Simulation summary

Within r2SCAN+rVV10, AgMn$_{2}$GaTe$_{4}$ in C2 is found to have a bulk modulus of 21 GPa.

Within r²SCAN, Pd$_{5}$Te$_{7}$ in C2/m is found to have a density of 8.09 g/cm³, an energy above competing phases of 103 meV/atom, a cohesive energy of 3.28 eV/atom and a states at Fermi level of 0.51 per eV per atom.

Within HSE06, Gd$_{3}$Al$_{5}$O$_{12}$ in P$\bar{3}$m1 is found to have a net moment of 0.0 μB per atom.

Nb$_{3}$S$_{4}$ in P6$_{3}$/m was studied in r2SCAN+rVV10, where its net moment equals 0.0 μB per atom.

Cu$_{6}$PdAl$_{7}$Se$_{14}$ in P$\bar{4}$m2 (double counting: fixed, bands: pbesol, kelvin: 600) was studied in PBEsol+DMFT at 600 K with a fixed double counting, where its magnetic ions' share of the states at the poorer edge of the gap by DMFT, taken as 0 if there is no gap or a wide band sets it equals 0.00 %.

PaPt$_{3}$ in Pm$\bar{3}$m was studied in r²SCAN, where its net moment equals 0.2 μB per atom.

Ti2OSe2 in P63/m was studied in HSE06+D3, where its volume equals 17 Å³ per atom.

Tl$_{2}$BaTe$_{2}$O$_{8}$ in R$\bar{3}$m was studied in r²SCAN, where its volume equals 18 Å³ per atom.

Within HSE06, LuScO$_{3}$ in P6$_{3}$cm is found to have a calculated band gap of 4.7 eV.

CaMn$_{2}$As$_{2}$ in P$\bar{3}$m1 was studied in r²SCAN, where its density equals 4.62 g/cm³, its energy above competing phases equals -117 meV/atom and its cohesive energy equals 3.77 eV/atom.

Within r²SCAN, SrScZrN$_{3}$ in I4mm is found to have an energy of formation of -1.7 eV per atom.

Within r²SCAN, AcNiSb(100) in F$\bar{4}$3m (no spin) is found to have a surface energy of 0.7 J/m².

Fe$_{3}$RhO$_{6}$ in Pna2$_{1}$ was studied in r2SCAN+U, where its bulk modulus equals 190 GPa.

Within r²SCAN, Sc$_{5}$C$_{3}$As in Cmcm (remark: the magnetic order is undecided) is found to have a net moment of 0.1 μB per atom.

Within r²SCAN, AgBI$_{4}$(112) in I$\bar{4}$ is found to have a surface energy of 0.1 J/m².

KSbS$_{2}$ in C2/c was studied in r2SCAN+rVV10, where its shear modulus equals 9 GPa and its Young's modulus equals 24 GPa.